DFT results

| Formula | Space group | Functional | Imaginary refractive index k of the film at 365 nm | Index of refraction of the film at 365 nm |
|---|---|---|---|---|
| Zn2Sn2Sb3As | C2 | r2SCAN with the gap of HSE06, with independent particles | 2.07 | 3.78 |